ScAgCd2 (Fm-3m); SevenNet-l3i5 (machine-learned potential); K0 69 GPa
BaLiNiF6 (C2); MACE-MPA-0 (machine-learned potential) (remark: doubtful); K0 45 GPa